Compound & Theory & Remark & Thermochemical threshold energy at 0 K [eV] \\
\hline
the gas-phase dissociative ionization e⁻ + TaO(NH2) → TaO + NH2⁺ + 2 e⁻ & ωB97M-V//ωB97X-D3(BJ) & not checked against measurements; spin-contaminated & 15.14 \\
the gas-phase ion-pair formation e⁻ + SiH3(SiMe3) → SiH2(SiMe3)⁺ + H⁻ + e⁻ & ωB97M-V//ωB97X-D3(BJ) & not checked against measurements & 9.94 \\
gas-phase dissociative electron attachment e⁻ + ReO2(OMe) → ReO2 + OCH3⁻ & r2SCAN-D4//ωB97X-D3(BJ) & not checked against measurements & 3.32 \\
gas-phase dissociative ionization e⁻ + SiCl3(OSiMe3) → SiCl3⁺ + OSiMe3 + 2 e⁻ & ωB97M-V//ωB97X-D3(BJ) & not checked against measurements & 13.67 \\
electron-impact fragmentation of MgCl(SH) gas into the positive ion MgCl⁺ and the negative ion SH⁻ & r2SCAN-D4//ωB97X-D3(BJ) & not checked against measurements & 9.00 \\
electron-induced loss of a singly charged chlorine cation from gas-phase SiHCl$_{3}$ leaving neutral SiHCl$_{2}$ and 2 free electrons & B2GP-PLYP-D3(BJ)//ωB97X-D3(BJ) & not checked against measurements & 17.54 \\
gas-phase ion-pair formation e⁻ + AlMe2(iBu) → AlMe2⁻ + iBu⁺ (rearranged) + e⁻ & ωB97M-V//ωB97X-D3(BJ) & not checked against measurements & 8.89 \\
SiCl$_{3}$⁻ + Co(CO)$_{4}$ fragmentation channel in DEA to gaseous Co(SiCl$_{3}$)(CO)$_{4}$ & ωB97M-V//ωB97X-D3(BJ) & not checked against measurements; the double hybrid and the other functionals disagree & -0.47 \\